DFT results

Task: estimate the r2SCAN+rVV10 result for Bi₂Sr [P2₁/m, No. 11].
Answer: real part of the relative permittivity at 633 nm -1.6 and ε2 at 633 nm 22

Task: estimate the DFT-r2SCAN result for Zn₄Au₂Pd [Cmmm, No. 65].
Answer: Pd 4d electron count per atom (filled states) 9.6, Pd 4d-band center vs. EF (occupied states) -3.12 eV, Au 5d electron count per atom (filled states) 9.8, Au 5d-band center vs. EF (occupied states) -5.30 eV, Zn 3d electron count per atom (filled states) 10 and Zn 3d-band center vs. EF (occupied states) -7.59 eV

Q: What does DFT-r2SCAN give for the 119Sn Mössbauer spectrum of full-Heusler Ni2HfSn [Fm-3m]?
A: The Sn isomer shift δ (vs. CaSnO₃ or SnO₂) is 1.19 mm/s and the quadrupole splitting ΔEQ of Sn is 0.00 mm/s.

Q: What does DFT-HSE06 give for In₂MnF₈ [C2/m, No. 12]?
A: The theoretical Eg is 3.21 eV.